Computed values

Within rev-vdW-DF2//r2SCAN+rVV10, the etch step (*N)2SiF2 + HF(g) + HF(g) → (*N)SiF3 + *NH + HF(g) (HF breaking the Si-N back bond, with a second HF as the proton's relay; once the site has reacted with 1 HF; the site also has a dative bond to *NH2) on β-Si<sub>3</sub>N<sub>4</sub>(0001) with 6.0 × 10¹⁴ F/cm² and 6.0 × 10¹⁴ NH/cm² (periodic slab with a lateral area of 1.50 nm²) (remark: not checked against measurements) is found to have a total binding energy of the two coadsorbed reactants relative to the free molecules and surface (negative if bound) of -1.05 eV.